{"formula": "Ge_Si point defect near the interface of SiO2 on Si3N4", "case": "0.9 Å into the amorphous SiO2 from interface 2, at a site bonded to 1 N + 3 O", "xc": "HISS", "remark": "one site in one model; a metastable level in HSE06; the same calculation in HSE06 missed its lab check", "ε(0/-1) − E_VBM, a-Si3N4 [eV]": 3.96, "ε(-1/-2) − E_VBM, a-Si3N4 [eV]": 3.68}
{"formula": "N vacancy in the vicinity of the a-Si3N4/a-Al2O3 interface", "case": "5.2 Å into the amorphous Si3N4 from interface 2, at a site bonded to 3 Si", "xc": "HSE06", "remark": "one site in one model; one charge is only metastable; the defect moves or rebonds away from this site; its rebonding leaves an atom further out short of a bond; not converged with the cell's size; this method missed its lab check", "ε(+3/+2) − E_VBM, a-Si3N4 [eV]": 5.07, "CTL (+3/+2) depth below the a-Si3N4 CBM [eV]": -0.62, "ε(+3/+2) − E_VBM, a-Al2O3 [eV]": 7.19, "CTL (+3/+2) depth below the a-Al2O3 CBM [eV]": -1.75}